Relaxed structures from a DFT study of these cases:
- MoOCl4 adsorbed on amorphous HfO2 with 6.7 F per nm²
- the reaction MoOCl4 → MoOCl3* + Cl* (with one of the surface's O pulled off it and onto the Mo in the product's settled form) on amorphous HfO2 with 6.7 F per nm²
- the reaction F* + MoOCl4 → Cl* + MoOFCl3 on amorphous HfO2 with 6.7 F per nm²

They can include metastable forms and reference structures, such as a clean host or a free molecule. Learned potentials proposed many of the starting structures, and made any amorphous part.

A slab (Cl4F8H6Hf28MoO56), relaxed in r2SCAN+rVV10 with the first 49 atoms held:
103
Lattice="11.0452 0 0 -0.3012 10.8186 0 0 0 32.5" pbc="T T F"
H 3.936 6.808 6
O 4.146 7.474 6.655
H 0.503 1.544 7.021
H 2.618 3.776 7.006
O 1.034 0.885 7.479
O 1.971 3.436 7.627
H 6.892 8.544 7.691
O 1.544 9.102 7.87
O 9.528 8.735 8.066
Hf 3.057 7.979 8.209
H 4.377 10.627 8.22
O 2.018 6.307 8.3
O 4.565 9.685 8.312
O 6.901 8.256 8.61
Hf -0.088 9.996 8.558
O 10.165 4.413 8.75
Hf 2.333 1.742 8.914
O 4.261 1.958 8.916
Hf 1.026 4.792 8.981
H 6.879 6.044 8.958
O 9.872 0.572 9.287
O 6.962 5.309 9.578
O 7.57 2.533 9.751
Hf 8.725 8.243 9.782
O 1.72 0.124 9.932
Hf 5.617 9.168 10.042
O 1.548 3.061 10.13
Hf 8.717 4.309 10.109
O 3.958 7.954 10.117
Hf 5.618 2.347 10.356
O 9.403 6.454 10.39
O 10.53 9.066 10.431
O 5.564 0.263 10.567
Hf 8.797 1.012 10.78
O 7.66 9.826 10.836
O 0.983 5.385 10.872
O 5.046 4.194 10.951
O 6.887 7.56 10.973
O 9.74 2.813 11.216
Hf 6.206 5.764 11.69
O 1.466 8.172 11.661
Hf 0.732 10.249 11.7
Hf -0.152 6.857 11.828
Hf 0.517 3.438 11.92
O 7.726 4.499 11.956
O 4.279 2.08 12.061
O 6.846 1.814 12.203
Hf 3.387 7.977 12.179
O 5.192 9.052 12.168
O 9.968 0.184 12.251
O 0.989 1.502 12.35
O 4.186 6.145 12.363
O 10.292 5.043 12.608
O 2.784 10.193 12.575
Hf 5.152 0.309 12.651
Hf 7.385 8.711 12.743
Hf 4.025 3.963 12.803
O 9.41 8.12 12.799
O 2.04 4.114 13.184
O 6.855 6.838 13.398
O 6.7 10.462 13.521
Hf 7.376 3.171 13.625
O 5.765 4.368 13.66
O 0.431 9.9 13.721
O 0.396 6.859 13.926
Hf 10.748 1.071 13.985
O -0.052 3.151 14.247
O 2.97 8.102 14.233
O 8.8 1.772 14.293
O 3.777 2.769 14.541
O 4.425 0.175 14.552
Hf 10.283 5.13 14.591
Hf 10.14 8.608 14.75
O 8.295 4.743 14.755
Hf 2.229 10.117 14.753
O 7.897 8.679 14.886
O 1.535 1.199 15.026
Hf 1.9 3.327 15.126
Hf 7.852 0.208 15.194
O 6.448 1.847 15.159
Hf 7.501 6.63 15.257
O 9.561 10.511 15.312
O 3.296 5.226 15.37
Hf 1.892 6.863 15.395
O 9.491 6.823 15.618
O 0.831 5.034 15.842
F 5.482 7.192 15.76
Hf 4.584 1.654 15.932
O 0.947 8.624 15.86
F 3.317 0.011 16.631
F 6.077 10.358 16.568
F 5.187 3.645 16.663
Hf 4.629 5.581 16.764
F 2.841 2.691 16.876
F 6.774 5.622 16.925
F 3.136 7.102 17.056
Cl 8.465 1.025 17.792
Cl 7.933 8.611 18.193
Cl 5.342 1.4 18.578
F 4.268 5.364 18.616
Mo 6.514 10.344 18.705
Cl 4.742 8.982 18.895
O 6.931 10.613 20.279

A slab (Cl4F8H6Hf28MoO56), relaxed in r2SCAN+rVV10 with the first 49 atoms held:
103
Lattice="11.0452 0 0 -0.3012 10.8186 0 0 0 32.5" pbc="T T F"
H 3.936 6.808 6
O 4.146 7.474 6.655
H 0.503 1.544 7.021
H 2.618 3.776 7.006
O 1.034 0.885 7.479
O 1.971 3.436 7.627
H 6.892 8.544 7.691
O 1.544 9.102 7.87
O 9.528 8.735 8.066
Hf 3.057 7.979 8.209
H 4.377 10.627 8.22
O 2.018 6.307 8.3
O 4.565 9.685 8.312
O 6.901 8.256 8.61
Hf -0.088 9.996 8.558
O 10.165 4.413 8.75
Hf 2.333 1.742 8.914
O 4.261 1.958 8.916
Hf 1.026 4.792 8.981
H 6.879 6.044 8.958
O 9.872 0.572 9.287
O 6.962 5.309 9.578
O 7.57 2.533 9.751
Hf 8.725 8.243 9.782
O 1.72 0.124 9.932
Hf 5.617 9.168 10.042
O 1.548 3.061 10.13
Hf 8.717 4.309 10.109
O 3.958 7.954 10.117
Hf 5.618 2.347 10.356
O 9.403 6.454 10.39
O 10.53 9.066 10.431
O 5.564 0.263 10.567
Hf 8.797 1.012 10.78
O 7.66 9.826 10.836
O 0.983 5.385 10.872
O 5.046 4.194 10.951
O 6.887 7.56 10.973
O 9.74 2.813 11.216
Hf 6.206 5.764 11.69
O 1.466 8.172 11.661
Hf 0.732 10.249 11.7
Hf -0.152 6.857 11.828
Hf 0.517 3.438 11.92
O 7.726 4.499 11.956
O 4.279 2.08 12.061
O 6.846 1.814 12.203
Hf 3.387 7.977 12.179
O 5.192 9.052 12.168
O 9.971 0.172 12.232
O 1.002 1.48 12.322
O 4.178 6.158 12.367
Hf 5.212 0.338 12.634
O 10.308 5.068 12.607
O 2.782 10.192 12.577
Hf 7.405 8.694 12.746
Hf 4.042 3.958 12.802
O 9.413 8.114 12.828
O 2.067 4.093 13.174
O 6.884 6.817 13.363
O 6.721 10.465 13.527
Hf 7.392 3.2 13.602
O 5.773 4.426 13.652
O 0.417 9.845 13.768
Hf 10.725 1.055 13.952
O -0.045 3.114 14.145
O 0.43 6.875 14.055
O 8.79 1.8 14.296
O 2.851 8.112 14.301
O 4.47 0.186 14.513
O 3.827 2.769 14.544
Hf 10.306 5.109 14.584
Hf 2.299 10.135 14.669
O 8.316 4.685 14.757
O 7.85 8.635 14.87
Hf 10.025 8.626 14.853
O 1.531 1.173 14.992
O 6.428 1.961 14.995
Hf 1.915 3.231 15.085
Hf 7.772 0.283 15.193
Hf 7.501 6.559 15.224
O 9.468 10.569 15.244
O 3.285 5.215 15.453
O 9.469 6.751 15.538
Hf 1.903 6.744 15.555
F 5.526 7.105 15.694
O 0.849 4.877 15.787
Hf 4.661 1.64 15.934
O 0.935 8.825 16.133
F 3.391 0.036 16.583
F 6.348 0.227 16.706
F 2.88 2.614 16.844
F 5.208 3.542 16.818
Hf 4.685 5.546 16.804
F 6.798 5.555 16.923
F 3.411 7.225 16.948
Cl 9.257 8.825 17.522
Cl 0.744 6.681 17.931
Cl 0.586 0.539 17.976
Mo 0.749 9.152 18.077
O 2.351 9.219 18.489
F 4.228 5.386 18.626
Cl 0.005 8.757 20.191

A slab (Cl4F8H6Hf28MoO56), relaxed in r2SCAN+rVV10 with the first 49 atoms held:
103
Lattice="11.0452 0 0 -0.3012 10.8186 0 0 0 32.5" pbc="T T F"
H 3.936 6.808 6
O 4.146 7.474 6.655
H 0.503 1.544 7.021
H 2.618 3.776 7.006
O 1.034 0.885 7.479
O 1.971 3.436 7.627
H 6.892 8.544 7.691
O 1.544 9.102 7.87
O 9.528 8.735 8.066
Hf 3.057 7.979 8.209
H 4.377 10.627 8.22
O 2.018 6.307 8.3
O 4.565 9.685 8.312
O 6.901 8.256 8.61
Hf -0.088 9.996 8.558
O 10.165 4.413 8.75
Hf 2.333 1.742 8.914
O 4.261 1.958 8.916
Hf 1.026 4.792 8.981
H 6.879 6.044 8.958
O 9.872 0.572 9.287
O 6.962 5.309 9.578
O 7.57 2.533 9.751
Hf 8.725 8.243 9.782
O 1.72 0.124 9.932
Hf 5.617 9.168 10.042
O 1.548 3.061 10.13
Hf 8.717 4.309 10.109
O 3.958 7.954 10.117
Hf 5.618 2.347 10.356
O 9.403 6.454 10.39
O 10.53 9.066 10.431
O 5.564 0.263 10.567
Hf 8.797 1.012 10.78
O 7.66 9.826 10.836
O 0.983 5.385 10.872
O 5.046 4.194 10.951
O 6.887 7.56 10.973
O 9.74 2.813 11.216
Hf 6.206 5.764 11.69
O 1.466 8.172 11.661
Hf 0.732 10.249 11.7
Hf -0.152 6.857 11.828
Hf 0.517 3.438 11.92
O 7.726 4.499 11.956
O 4.279 2.08 12.061
O 6.846 1.814 12.203
Hf 3.387 7.977 12.179
O 5.192 9.052 12.168
O 9.98 0.192 12.249
O 0.978 1.494 12.359
O 4.182 6.147 12.363
O 10.298 5.04 12.613
O 2.769 10.191 12.572
Hf 5.169 0.32 12.651
Hf 7.386 8.705 12.747
Hf 4.037 3.958 12.817
O 9.409 8.129 12.811
O 2.046 4.09 13.186
O 6.87 6.835 13.386
O 6.712 10.46 13.519
Hf 7.387 3.174 13.618
O 5.777 4.395 13.653
O 0.418 9.9 13.731
O 0.401 6.853 13.93
Hf 10.74 1.067 14.011
O 2.966 8.099 14.235
O 8.806 1.776 14.292
O -0.039 3.146 14.258
O 4.414 0.162 14.532
O 3.795 2.747 14.547
Hf 10.298 5.122 14.6
O 8.308 4.734 14.765
Hf 10.132 8.611 14.767
Hf 2.229 10.113 14.751
O 7.882 8.662 14.917
O 1.533 1.192 15.04
O 6.431 1.896 15.046
Hf 1.925 3.31 15.136
Hf 7.808 0.222 15.208
Hf 7.503 6.611 15.244
O 9.534 10.512 15.347
O 3.299 5.204 15.364
Hf 1.894 6.862 15.401
O 9.495 6.817 15.623
F 5.47 7.143 15.702
Hf 4.634 1.607 15.932
O 0.844 5.028 15.851
O 0.944 8.614 15.869
F 6.027 10.649 16.525
F 3.336 0.004 16.632
F 5.249 3.643 16.636
Hf 4.633 5.56 16.749
F 2.898 2.668 16.879
F 6.79 5.677 16.964
F 3.161 7.085 17.057
Cl 8.491 1.796 17.583
O 5.419 1.582 18.202
F 4.281 5.292 18.602
Mo 6.759 1.645 19.207
Cl 7.24 10.363 19.532
Cl 7.259 3.809 19.583
Cl 5.803 1.546 21.256

A slab (Cl4F8H6Hf28MoO56), relaxed in r2SCAN+rVV10 with the first 49 atoms held:
103
Lattice="11.0452 0 0 -0.3012 10.8186 0 0 0 32.5" pbc="T T F"
H 3.936 6.808 6
O 4.146 7.474 6.655
H 0.503 1.544 7.021
H 2.618 3.776 7.006
O 1.034 0.885 7.479
O 1.971 3.436 7.627
H 6.892 8.544 7.691
O 1.544 9.102 7.87
O 9.528 8.735 8.066
Hf 3.057 7.979 8.209
H 4.377 10.627 8.22
O 2.018 6.307 8.3
O 4.565 9.685 8.312
O 6.901 8.256 8.61
Hf -0.088 9.996 8.558
O 10.165 4.413 8.75
Hf 2.333 1.742 8.914
O 4.261 1.958 8.916
Hf 1.026 4.792 8.981
H 6.879 6.044 8.958
O 9.872 0.572 9.287
O 6.962 5.309 9.578
O 7.57 2.533 9.751
Hf 8.725 8.243 9.782
O 1.72 0.124 9.932
Hf 5.617 9.168 10.042
O 1.548 3.061 10.13
Hf 8.717 4.309 10.109
O 3.958 7.954 10.117
Hf 5.618 2.347 10.356
O 9.403 6.454 10.39
O 10.53 9.066 10.431
O 5.564 0.263 10.567
Hf 8.797 1.012 10.78
O 7.66 9.826 10.836
O 0.983 5.385 10.872
O 5.046 4.194 10.951
O 6.887 7.56 10.973
O 9.74 2.813 11.216
Hf 6.206 5.764 11.69
O 1.466 8.172 11.661
Hf 0.732 10.249 11.7
Hf -0.152 6.857 11.828
Hf 0.517 3.438 11.92
O 7.726 4.499 11.956
O 4.279 2.08 12.061
O 6.846 1.814 12.203
Hf 3.387 7.977 12.179
O 5.192 9.052 12.168
O 9.96 0.186 12.264
O 0.993 1.499 12.354
O 4.184 6.151 12.357
O 10.289 5.042 12.609
O 2.795 10.205 12.601
Hf 5.131 0.309 12.676
Hf 7.381 8.714 12.734
Hf 4.033 3.97 12.799
O 9.41 8.124 12.799
O 2.047 4.123 13.17
O 6.866 6.843 13.387
O 6.663 10.443 13.527
Hf 7.385 3.168 13.615
O 5.776 4.385 13.642
O 0.432 9.898 13.717
O 0.391 6.857 13.92
Hf 10.758 1.075 13.994
O -0.033 3.153 14.236
O 2.966 8.097 14.226
O 8.826 1.794 14.315
O 3.791 2.769 14.525
O 4.421 0.149 14.649
Hf 10.28 5.128 14.591
Hf 10.135 8.61 14.747
O 8.292 4.746 14.765
Hf 2.212 10.1 14.762
O 7.901 8.686 14.892
O 1.558 1.187 15.046
O 6.435 1.87 15.078
Hf 1.914 3.335 15.107
Hf 7.875 0.186 15.176
Hf 7.5 6.627 15.246
O 3.303 5.226 15.344
O 9.583 10.517 15.339
Hf 1.891 6.849 15.378
O 9.492 6.827 15.614
F 5.463 7.176 15.69
O 0.834 5.031 15.834
O 0.95 8.62 15.847
Hf 4.647 1.709 15.933
F 5.273 3.689 16.6
F 2.875 2.764 16.84
Hf 4.627 5.595 16.752
F 2.944 10.687 16.77
F 6.694 10.763 16.883
F 6.777 5.716 16.964
F 3.122 7.085 17.035
Cl 4.812 9.073 18.472
Cl 4.941 1.463 18.557
F 4.228 5.318 18.581
Cl 1.72 1.153 18.996
Cl 1.619 8.739 19.064
Mo 3.096 10.437 19.108
O 3.438 10.539 20.718

A slab (Cl4F8H6Hf28MoO56), relaxed in r2SCAN+rVV10 with the first 49 atoms held:
103
Lattice="11.0452 0 0 -0.3012 10.8186 0 0 0 32.5" pbc="T T F"
H 3.936 6.808 6
O 4.146 7.474 6.655
H 0.503 1.544 7.021
H 2.618 3.776 7.006
O 1.034 0.885 7.479
O 1.971 3.436 7.627
H 6.892 8.544 7.691
O 1.544 9.102 7.87
O 9.528 8.735 8.066
Hf 3.057 7.979 8.209
H 4.377 10.627 8.22
O 2.018 6.307 8.3
O 4.565 9.685 8.312
O 6.901 8.256 8.61
Hf -0.088 9.996 8.558
O 10.165 4.413 8.75
Hf 2.333 1.742 8.914
O 4.261 1.958 8.916
Hf 1.026 4.792 8.981
H 6.879 6.044 8.958
O 9.872 0.572 9.287
O 6.962 5.309 9.578
O 7.57 2.533 9.751
Hf 8.725 8.243 9.782
O 1.72 0.124 9.932
Hf 5.617 9.168 10.042
O 1.548 3.061 10.13
Hf 8.717 4.309 10.109
O 3.958 7.954 10.117
Hf 5.618 2.347 10.356
O 9.403 6.454 10.39
O 10.53 9.066 10.431
O 5.564 0.263 10.567
Hf 8.797 1.012 10.78
O 7.66 9.826 10.836
O 0.983 5.385 10.872
O 5.046 4.194 10.951
O 6.887 7.56 10.973
O 9.74 2.813 11.216
Hf 6.206 5.764 11.69
O 1.466 8.172 11.661
Hf 0.732 10.249 11.7
Hf -0.152 6.857 11.828
Hf 0.517 3.438 11.92
O 7.726 4.499 11.956
O 4.279 2.08 12.061
O 6.846 1.814 12.203
Hf 3.387 7.977 12.179
O 5.192 9.052 12.168
O 9.974 0.182 12.242
O 0.982 1.496 12.352
O 4.179 6.146 12.361
O 10.299 5.04 12.613
O 2.768 10.188 12.58
Hf 5.177 0.325 12.653
Hf 4.037 3.958 12.817
O 9.4 8.121 12.819
Hf 7.38 8.711 12.763
O 2.049 4.094 13.189
O 6.858 6.837 13.391
Hf 7.391 3.187 13.603
O 6.698 10.457 13.572
O 5.776 4.407 13.654
O 0.414 9.886 13.73
O 0.401 6.85 13.935
Hf 10.733 1.059 13.987
O 2.971 8.088 14.239
O 8.794 1.768 14.272
O -0.044 3.138 14.254
O 4.421 0.145 14.534
O 3.801 2.738 14.547
Hf 10.303 5.121 14.6
Hf 2.224 10.105 14.745
O 8.316 4.725 14.754
Hf 10.117 8.599 14.769
O 7.867 8.637 14.934
O 1.529 1.177 15.025
O 6.421 1.941 15.003
Hf 1.921 3.297 15.129
Hf 7.792 0.285 15.243
Hf 7.491 6.59 15.247
O 9.512 10.509 15.308
O 3.314 5.163 15.387
Hf 1.906 6.852 15.408
O 9.488 6.803 15.628
O 0.853 5.017 15.849
F 5.477 7.111 15.776
Hf 4.635 1.595 15.925
O 0.944 8.6 15.874
F 3.339 0.002 16.636
F 6.256 0.155 16.668
F 5.204 3.508 16.815
Hf 4.636 5.489 16.787
F 2.859 2.619 16.876
F 6.777 5.545 16.919
F 3.174 7.053 17.057
Cl 8.826 1.901 17.43
O 0.511 0.218 17.645
Cl 8.474 9.711 18.258
F 4.223 5.287 18.628
Mo 10.329 0.545 18.686
Cl 10.927 2.525 19.612
Cl 10.581 10.269 20.584

A slab (Cl4F8H6Hf28MoO56), relaxed in r2SCAN+rVV10 with the first 49 atoms held:
103
Lattice="11.0452 0 0 -0.3012 10.8186 0 0 0 32.5" pbc="T T F"
H 3.936 6.808 6
O 4.146 7.474 6.655
H 0.503 1.544 7.021
H 2.618 3.776 7.006
O 1.034 0.885 7.479
O 1.971 3.436 7.627
H 6.892 8.544 7.691
O 1.544 9.102 7.87
O 9.528 8.735 8.066
Hf 3.057 7.979 8.209
H 4.377 10.627 8.22
O 2.018 6.307 8.3
O 4.565 9.685 8.312
O 6.901 8.256 8.61
Hf -0.088 9.996 8.558
O 10.165 4.413 8.75
Hf 2.333 1.742 8.914
O 4.261 1.958 8.916
Hf 1.026 4.792 8.981
H 6.879 6.044 8.958
O 9.872 0.572 9.287
O 6.962 5.309 9.578
O 7.57 2.533 9.751
Hf 8.725 8.243 9.782
O 1.72 0.124 9.932
Hf 5.617 9.168 10.042
O 1.548 3.061 10.13
Hf 8.717 4.309 10.109
O 3.958 7.954 10.117
Hf 5.618 2.347 10.356
O 9.403 6.454 10.39
O 10.53 9.066 10.431
O 5.564 0.263 10.567
Hf 8.797 1.012 10.78
O 7.66 9.826 10.836
O 0.983 5.385 10.872
O 5.046 4.194 10.951
O 6.887 7.56 10.973
O 9.74 2.813 11.216
Hf 6.206 5.764 11.69
O 1.466 8.172 11.661
Hf 0.732 10.249 11.7
Hf -0.152 6.857 11.828
Hf 0.517 3.438 11.92
O 7.726 4.499 11.956
O 4.279 2.08 12.061
O 6.846 1.814 12.203
Hf 3.387 7.977 12.179
O 5.192 9.052 12.168
O 9.976 0.188 12.243
O 0.993 1.502 12.347
O 4.187 6.143 12.363
O 10.291 5.044 12.604
O 2.786 10.186 12.569
Hf 5.162 0.308 12.653
Hf 4.021 3.964 12.797
O 9.404 8.12 12.801
Hf 7.378 8.716 12.752
O 2.036 4.118 13.182
O 6.847 6.841 13.405
O 6.694 10.457 13.548
Hf 7.37 3.171 13.628
O 5.76 4.363 13.663
O 0.433 9.894 13.715
O 0.395 6.858 13.925
Hf 10.752 1.07 13.981
O -0.056 3.151 14.24
O 2.971 8.097 14.234
O 8.796 1.769 14.295
O 4.411 0.182 14.543
O 3.768 2.777 14.538
Hf 10.279 5.13 14.587
O 8.294 4.738 14.745
Hf 10.14 8.601 14.747
Hf 2.225 10.109 14.745
O 7.898 8.674 14.901
O 1.535 1.199 15.017
Hf 1.889 3.33 15.124
Hf 7.873 0.227 15.225
O 6.436 1.834 15.179
Hf 7.496 6.623 15.263
O 9.57 10.506 15.284
O 3.292 5.22 15.379
Hf 1.893 6.862 15.401
O 9.488 6.814 15.618
O 0.825 5.033 15.841
F 5.487 7.192 15.795
Hf 4.557 1.658 15.925
O 0.945 8.618 15.857
F 5.961 10.228 16.516
F 3.001 10.814 16.619
F 5.147 3.615 16.704
Hf 4.622 5.57 16.778
F 2.81 2.679 16.873
F 6.758 5.548 16.886
F 3.142 7.102 17.057
Cl 8.385 0.812 17.757
Cl 7.721 8.387 18.073
Mo 6.194 10.041 18.53
Cl 5.276 1.261 18.557
F 4.27 5.364 18.631
O 4.86 9.066 18.609
Cl 6.755 10.309 20.669

A slab (Cl4F8H6Hf28MoO56), relaxed in r2SCAN+rVV10 with the first 49 atoms held:
103
Lattice="11.0452 0 0 -0.3012 10.8186 0 0 0 32.5" pbc="T T F"
H 3.936 6.808 6
O 4.146 7.474 6.655
H 0.503 1.544 7.021
H 2.618 3.776 7.005
O 1.034 0.885 7.479
O 1.971 3.436 7.627
H 6.892 8.544 7.691
O 1.544 9.102 7.87
O 9.528 8.735 8.066
Hf 3.057 7.979 8.209
H 4.377 10.627 8.22
O 2.018 6.307 8.3
O 4.565 9.685 8.312
O 6.901 8.256 8.61
Hf -0.088 9.996 8.558
O 10.165 4.413 8.75
Hf 2.333 1.742 8.914
O 4.261 1.958 8.916
Hf 1.026 4.792 8.981
H 6.879 6.044 8.958
O 9.872 0.572 9.287
O 6.962 5.309 9.578
O 7.57 2.533 9.751
Hf 8.725 8.243 9.782
O 1.72 0.124 9.932
Hf 5.617 9.168 10.042
O 1.548 3.061 10.13
Hf 8.717 4.309 10.109
O 3.958 7.954 10.117
Hf 5.618 2.347 10.356
O 9.403 6.454 10.39
O 10.53 9.066 10.431
O 5.564 0.263 10.567
Hf 8.797 1.012 10.78
O 7.66 9.826 10.836
O 0.983 5.385 10.872
O 5.046 4.194 10.951
O 6.887 7.56 10.973
O 9.74 2.813 11.216
Hf 6.206 5.764 11.69
O 1.466 8.172 11.661
Hf 0.732 10.249 11.7
Hf -0.152 6.857 11.828
Hf 0.517 3.438 11.92
O 7.726 4.499 11.956
O 4.279 2.08 12.061
O 6.846 1.814 12.203
Hf 3.387 7.977 12.179
O 5.192 9.052 12.168
O 9.927 0.175 12.242
O 0.948 1.469 12.338
O 4.2 6.146 12.373
O 10.257 5.058 12.587
O 2.785 10.182 12.57
Hf 5.197 0.318 12.695
Hf 7.418 8.771 12.667
Hf 4.027 3.942 12.857
O 9.374 8.155 12.857
O 2.046 4.116 13.194
O 6.917 6.968 13.454
Hf 7.368 3.142 13.613
O 5.802 4.464 13.678
O 0.433 9.863 13.713
O 6.722 10.333 13.708
O 0.402 6.85 13.909
Hf 10.678 1.02 13.979
O -0.071 3.133 14.108
O 2.975 8.061 14.217
O 8.772 1.783 14.388
O 3.727 2.722 14.545
O 4.41 0.105 14.553
Hf 10.238 5.104 14.564
Hf 2.235 10.079 14.735
Hf 10.278 8.544 14.781
O 6.309 1.922 14.908
O 8.282 4.58 14.862
O 1.492 1.124 14.98
O 9.295 10.274 15.049
Hf 1.821 3.246 15.166
Hf 7.308 6.313 15.269
Hf 7.695 0.406 15.419
Hf 1.96 6.772 15.383
O 9.263 6.845 15.391
O 3.209 5.019 15.517
F 5.246 6.686 15.547
O 0.781 5.076 15.757
O 0.981 8.528 15.865
Hf 4.523 1.57 15.968
Cl 7.156 8.661 16.399
F 2.952 10.771 16.62
F 6.06 0.443 16.839
F 2.844 2.543 16.885
F 5.18 3.404 16.879
Hf 4.509 5.338 16.941
Cl 10.786 2.806 17.128
F 6.622 5.483 17.068
F 3.151 7.006 17.073
O 8.642 0.89 17.271
O -0.101 10.67 17.581
Mo 10.04 0.724 18.333
F 3.994 5.149 18.75
Cl 8.843 9.948 19.683
Cl 10.687 1.952 20.146
